According to r2SCAN with HSE06 band edges, the a-ZrO₂–IrSr interface (remark: a learned potential made the glass; doubtful) has a hole barrier of 4.31 eV.
At the r2SCAN with hybrid band edges level, an a-BeZrO₃/4H-SiC gate stack (remark: a learned potential made the glass) shows a hole barrier of 2.18 eV.
At the r2SCAN with HSE06 band edges level, the a-Al₂O₃–La₃Ir interface (remark: a learned potential made the glass; doubtful) shows a hole barrier of 4.98 eV.
According to r2SCAN with HSE06 band edges, Sc3Pt on amorphous ZrO2 (remark: a learned potential made the glass; doubtful) has a hole barrier of 4.30 eV.
According to r2SCAN with HSE06 band edges, the a-Al₂O₃–Mg interface (remark: a learned potential made the glass; doubtful) has a hole barrier of 4.96 eV.
At the r2SCAN with HSE06 band edges level, the a-HfSiO₄–Ir₃Au interface (remark: a learned potential made the glass; doubtful) shows a hole barrier of 3.81 eV.
At the r2SCAN with HSE06 band edges level, the a-Al₂O₃–RuTa interface (remark: a learned potential made the glass; doubtful) shows a hole barrier of 4.36 eV.
According to r2SCAN with HSE06 band edges, the a-HfO₂–BaLa interface (remark: a learned potential made the glass; doubtful) has a hole barrier of 4.66 eV.